Computed values

unsupported 4-cation-layer (001) slab cleaved from ferroelectric o-ZrO2 (Pca21), c-axis polarization, 27 Å² cell, 2 H2O added to each surface, 1 H⁺ relocated from the positively poled to the negatively poled surface
functional: one-shot HSE06 on r2SCAN+rVV10 orbitals and geometries
remark: not checked against measurements; sensitive to the arrangement of H; the k-mesh can miss a band edge
electron affinity χ of the positively poled surface, referenced to the bulk conduction band minimum: 1.24 eV
electron affinity χ of the negatively poled surface, referenced to the bulk conduction band minimum: 0.84 eV